vdW-DF predicts that Al4BN4Sb (R3m, No. 160) (remark: doubtful: it includes the strain energy of another functional's geometry) has a formation energy per atom of -0.94 eV/atom. r²SCAN gives FePdNi (Imm2) (remark: doubtful: it includes the strain energy of another functional's geometry) an E − E(Amm2) of -3.19 meV atom⁻¹. LDA predicts that the potassium nickel rhodium chloride KNiRhCl6 (P-31c, No. 163) has a maximum local spin moment of 1.400 μB. r²SCAN+rVV10 predicts that C3H6CrN2O6 (P2_1/m, No. 11) has an avg. 1NN shell distance (Cr site) of 1.560 Å. LDA gives the scandium iron oxide Sc3FeO6 (R-3, No. 148) (remark: not the ground state) a calculated E_g of 0.59 eV. r²SCAN gives CaIn2SiO6 (Cc, No. 9) (biaxially strained by -1.2% in the (001) plane) a distance from O to its farthest first-shell neighbor of 2.538 Å and an ε_zz (z normal to the (001) plane) of 0.894 %. PET-OMat-S (machine-learned potential) gives the uranium platinum germanide UPtGe (P-62m, No. 189) (remark: without LO-TO splitting) a maximum zone-center phonon frequency (no LO-TO splitting) of 169 cm⁻¹. r²SCAN gives Zn2GeSiN4 (I-42m, No. 121) a directionally averaged hole effective mass (harmonic mean) of 1.251 m0. PBEsol+SOC predicts that the Ca-Pd-Ag compound Ca2Pd2Ag (C2/c, No. 15) has an average DOS within approximately ±0.2 eV of the Fermi level of 0.329 states/eV per atom. MS-B86bl gives Sr2LaWO6 (C2/m) a calculated E_g of 0.00 eV. Measurements on NbS2 (phase not stated) find a bulk modulus of 57 GPa. LDA gives the niobium sulfide NbS2 (Pa-3, No. 205) a B_0 of 138 GPa. MACE-MPA-0 (machine-learned potential) predicts that the Mn-Ir compound Mn3Ir (Pm-3n, No. 223) (remark: not the ground state) has a v_L (polycrystal) of 5.050 km s⁻¹, a shear sound speed (polycrystalline) of 2.748 km s⁻¹ and an elastic Debye temperature θ_D of 394.3 K. r²SCAN predicts that the V-Co-Pd compound V2CoPd9 (P4/mmm, No. 123) has an average DOS within approximately ±0.4 eV of the Fermi level of 0.971 states/eV per atom, a spin polarization around the Fermi energy of 24.63 % and a maximum local spin moment of 2.305 μB. HSE06 gives the Co-Ni compound CoNi7 (P-6m2, No. 187) a calculated E_g of 0.00 eV. r²SCAN predicts that the strontium uranium zinc oxide Sr2UZnO6 (Fm-3m, No. 225) has a formation energy per atom of -2.97 eV/atom. r²SCAN gives the cesium cobalt chloride CsCoCl3 (P6_3/mmc, No. 194) (biaxially strained by +2.25% in the (0001) plane) a magnetization M of 0.60 μB/atom.